Formula	Space group	Case	Method	Result
Sn₅GeSi₄C₂	Cm	under biaxial strain of -2% in the (001) plane	r²SCAN	distance from germanium to the furthest atom in its first coordination sphere 2.134 angstrom; strain along the (001) plane normal 0.881 %
ZnGeO₃	Amm2	+0.8% [010] uniaxial strain	r²SCAN	distance from germanium to the furthest atom in its first coordination sphere 1.809 angstrom; ⟨ε⊥⟩ -0.290 %
Sn₂HfGeN₄	Cm	+2% [010] uniaxial strain	r²SCAN	distance from germanium to the furthest atom in its first coordination sphere 1.905 angstrom; ⟨ε⊥⟩ -0.319 %
PtGe2	Pnnm	+2.4% uniaxial strain along [001]	r²SCAN	distance from germanium to the furthest atom in its first coordination sphere 2.539 angstrom; ⟨ε⊥⟩ -0.624 %
PbGe₃Si	Imm2	+3% [010] uniaxial strain	r²SCAN	distance from germanium to the furthest atom in its first coordination sphere 2.690 angstrom; ⟨ε⊥⟩ -0.753 %
GeSi₃C₃Sn	Cm	under biaxial strain of +0.5% in the (010) plane	r²SCAN	distance from germanium to the furthest atom in its first coordination sphere 2.442 angstrom; strain along the (010) plane normal -0.206 %
Ge₂Sn₄SiC	Amm2	-0.8% [100] uniaxial strain	r²SCAN	distance from germanium to the furthest atom in its first coordination sphere 2.073 angstrom; ⟨ε⊥⟩ 0.223 %
Sr₆SiGeO₂	Imm2	1 GPa	r²SCAN	distance from germanium to the furthest atom in its first coordination sphere 3.957 angstrom; volume change -1.881 %
CaGe	Cmcm	under biaxial strain of -3% in the (001) plane	r²SCAN	distance from germanium to the furthest atom in its first coordination sphere 2.583 angstrom; strain along the (001) plane normal 1.522 %
SiGeO₄	P1	under biaxial strain of +1% in the (100) plane	r²SCAN	distance from germanium to the furthest atom in its first coordination sphere 1.744 angstrom; strain along the (100) plane normal -0.195 %
GeTe₂	Fdd2	under biaxial strain of +1.5% in the (001) plane	r²SCAN	distance from germanium to the furthest atom in its first coordination sphere 2.618 angstrom; strain along the (001) plane normal -1.351 %
V5Ge	Cmmm	at 15 GPa	r²SCAN	distance from germanium to the furthest atom in its first coordination sphere 3.064 angstrom; volume change -6.528 %
Ge₂SSe₃	Cm	under biaxial strain of -1.2% in the (001) plane	r2SCAN+D3(BJ)	distance from germanium to the furthest atom in its first coordination sphere 2.362 angstrom; strain along the (001) plane normal 0.473 %
Ge₃Se₄O₂	P1	under biaxial strain of -2.4% in the (010) plane	r²SCAN	distance from germanium to the furthest atom in its first coordination sphere 1.788 angstrom; strain along the (010) plane normal 1.939 %
Zr2PbGeS6Se2	Cm	at 3 GPa	r2SCAN+D3(BJ)	distance from germanium to the furthest atom in its first coordination sphere 2.479 angstrom; volume change -8.493 %
W₄Si₃Ge₅	Imm2	10 GPa	r²SCAN	distance from germanium to the furthest atom in its first coordination sphere 2.704 angstrom; volume change -4.330 %
Ti₄Ta₄SiGe₃	Amm2	under biaxial strain of -1.2% in the (100) plane	PBEsol	distance from germanium to the furthest atom in its first coordination sphere 2.744 angstrom; strain along the (100) plane normal 0.533 %
GeSi₅	Imm2	+2% [001] uniaxial strain	PBEsol	distance from germanium to the furthest atom in its first coordination sphere 2.408 angstrom; ⟨ε⊥⟩ -0.539 %
Pt₆SiGe₃	C2/m	-0.8% [100] uniaxial strain	r²SCAN	distance from germanium to the furthest atom in its first coordination sphere 2.631 angstrom; ⟨ε⊥⟩ 0.317 %